Calculated properties

## SrAuCuSi<sub>2</sub> (100) (I-4m2), 8.5 Å film
vdW-DF3-opt2 results
remark: doubtful: it includes the strain energy of another functional's geometry
surface energy per unit area: 1.16 J/m²